{"formula": "NH-decorated O vacancy near the interface of Al2O3 on an Si(001) substrate", "case": "0.2 Å into the amorphous Al2O3 from interface 1, the upper (001) face of silicon against Al2O3", "xc": "r2SCAN meta-GGA", "remark": "one site in one model; not checked against measurements", "passivation reaction energy (negative if exothermic) exchanging atoms with N2 molecules and H2 molecules (Fermi level at mid-gap of Si) [eV]": -2.07, "passivation reaction energy (negative if exothermic) from NH3, releasing H2 (Fermi level at mid-gap of Si) [eV]": -1.08}
{"formula": "NH2 added to a Si dangling bond backed by two N and one O, near the interface between Si2N2O and the (001) face of Si", "case": "within non-crystalline Si2N2O, 3.4 Å from interface no. 2", "xc": "r2SCAN meta-GGA", "remark": "one site in one model; the site was built around H, so may be tight; a lower structure may be missing; the passivant also bonds to other atoms; not checked against measurements", "passivation reaction energy (negative if exothermic) exchanging atoms with N2 molecules and H2 molecules (Fermi level at mid-gap of Si) [eV]": -1.03, "passivation reaction energy (negative if exothermic) from NH3, releasing 1/2 H2 (Fermi level at mid-gap of Si) [eV]": -0.04}
{"formula": "near-interface Ga dangling bond (3 × N back bonds) with NH2 added, Si3N4 on polar GaN faces", "case": "in the GaN, 0.6 Å away from interface 1 with Si3N4, gallium face (0001)", "xc": "HSE06 hybrid DFT", "remark": "one site in one model; the site was built around H, so may be tight; a lower structure may be missing; its depth differs with its charge; not checked against measurements", "passivation reaction energy (negative if exothermic) exchanging atoms with N2 molecules and H2 molecules (Fermi level at mid-gap of GaN) [eV]": -0.27, "passivation reaction energy (negative if exothermic) from NH3, releasing 1/2 H2 (Fermi level at mid-gap of GaN) [eV]": 0.84}
{"formula": "V_O + NH near the interface of a-SiO2 on a-InGaZnO4 (model no. 2)", "case": "within non-crystalline InGaZnO4, 1.3 Å from interface no. 2", "xc": "HISS", "remark": "one site in one model; a lower structure may be missing; the passivant doesn't stay bonded at the defect; includes a wider rearrangement of the stack; an unsure charge correction; not checked against measurements", "passivation reaction energy (negative if exothermic) exchanging atoms with N2 molecules and H2 molecules (Fermi level at mid-gap of amorphous InGaZnO4) [eV]": -2.47, "passivation reaction energy (negative if exothermic) from NH3, releasing H2 (Fermi level at mid-gap of amorphous InGaZnO4) [eV]": -1.24}
{"formula": "O vacancy complexed with NH near the a-Al2O3/β-Ga2O3(-201) heterointerface", "case": "within non-crystalline Al2O3, 1.1 Å from interface no. 1", "xc": "HSE06 hybrid DFT", "remark": "one site in one model; a lower structure may be missing; not checked against measurements", "passivation reaction energy (negative if exothermic) exchanging atoms with N2 molecules and H2 molecules (Fermi level at mid-gap of β-Ga2O3) [eV]": -0.69, "passivation reaction energy (negative if exothermic) from NH3, releasing H2 (Fermi level at mid-gap of β-Ga2O3) [eV]": 0.42}
{"formula": "Si dangling bond (backed by two C and one N) with added NH2 near the interface of nitrided SiO2 on 4H-SiC(11-20)", "case": "d = 0.7 Å into 4H-SiC from interface 1", "xc": "HSE06 hybrid DFT", "remark": "one site in one model; the site was built around H, so may be tight; a lower structure may be missing; its depth differs with its charge; not checked against measurements", "passivation reaction energy (negative if exothermic) exchanging atoms with N2 molecules and H2 molecules (Fermi level at mid-gap of 4H-SiC) [eV]": -2.99, "passivation reaction energy (negative if exothermic) from NH3, releasing 1/2 H2 (Fermi level at mid-gap of 4H-SiC) [eV]": -1.87}
{"formula": "a Ga dangling bond (backed by two As and one O) with added NH2 near the interface of Al2O3 on Ga-terminated GaAs(001)", "case": "0.7 Å into the GaAs from interface 1, the upper cation-terminated (001) face of GaAs against Al2O3", "xc": "r2SCAN meta-GGA", "remark": "one site in one model; the site was built around H, so may be tight; a lower structure may be missing; the passivant also bonds to other atoms; not checked against measurements", "passivation reaction energy (negative if exothermic) exchanging atoms with N2 molecules and H2 molecules (Fermi level at mid-gap of GaAs) [eV]": -2.02, "passivation reaction energy (negative if exothermic) from NH3, releasing 1/2 H2 (Fermi level at mid-gap of GaAs) [eV]": -1.03}